First-principles data

compound; symmetry; system; functional; sum of In atomic spin populations [electrons]; sum of O atomic spin populations [electrons]; sum of Sn atomic spin populations [electrons]
rutile stannic oxide; P42/mnm, no. 136; indium–indium complex (In(Sn)–In(Sn)), -1 charge state, S = 1/2, symmetry close to Cs; PBEsol on HSE06 geometries; -0.01; 1.03; -0.02